Eu5Cr2O12 (C2/m) / r2SCAN meta-GGA / states at the Fermi level 0.27 per eV per atom
NiCu3 (Pmmn) / r2SCAN meta-GGA / states at the Fermi level 0.40 per eV per atom
Sc3CoCu (Fmmm) / r2SCAN meta-GGA / states at the Fermi level 0.62 per eV per atom
Sr4P3 (I-43d) / r²SCAN+rVV10 / states at the Fermi level 0.93 per eV per atom
Nd2Rh2In (P4/mbm) / r2SCAN meta-GGA / states at the Fermi level 0.61 per eV per atom
CoCuGa2 (P4/mmm) / r2SCAN meta-GGA / states at the Fermi level 0.24 per eV per atom
Sc2Ni17 (R-3m) / r2SCAN meta-GGA / states at the Fermi level 1.09 per eV per atom
MgRh2CuB (P4/mmm) / r2SCAN meta-GGA / states at the Fermi level 0.084 per eV per atom